Computed values

Ta2Ti2WRu3 in P4mm (2 + 2 superlattice) was studied in PET-MAD-S 1.6 (machine-learned potential), where its θD^el equals 350.2 K.

Within vdW-DF-cx, w-AlN is found to have a θD^el of 919.3 K. As measured, AlN (P63mc) has a Debye temperature of 1150 K (298 K).

GaAuCuLaGe in #115 (2:2 superlattice) was studied in PBEsol, where its θD^el equals 250.1 K.

Within MACE-MPA-0 (machine-learned potential), NbMoRu2Co2 in P-6m2 (1 + 1 superlattice) is found to have a θD^el of 463.0 K.

GaAlTeSSe in #9 (1:1 superlattice) was studied in PET-OMAD-S (machine-learned potential), where its θD^el equals 206.3 K.

Within MACE-MPA-0 (machine-learned potential), the Sr-Ca-Ni-Co compound Sr₂Ca₂NiCo₃ in #25 (1:1 superlattice) is found to have a θD^el of 254.0 K.

copper silver scandium sulfide (CuAgSc₂S₄) in #82 (1:1 superlattice) was studied in MACE-MPA-0 (machine-learned potential), where its θD^el equals 202.5 K.

Within PBEsol, the V-Ru-Ir compound V₂Ru₃Ir₃ in #166 (1:1 superlattice) is found to have a θD^el of 487.8 K.

Within MACE-MPA-0 (machine-learned potential), VPdIr4 in C2/m is found to have a θD^el of 401.4 K.

Within PET-OMat-S (machine-learned potential), Zn4S2TeSe in I-4 (1 + 1 superlattice) is found to have a θD^el of 282.0 K.

HgIn₄SeS₂ in #10 was studied in PET-MAD-S 1.6 (machine-learned potential), where its θD^el equals 186.4 K.

Fe2Co2PtNi in P6mm (1 + 1 superlattice) was studied in PET-OMat-S (machine-learned potential), where its θD^el equals 361.4 K.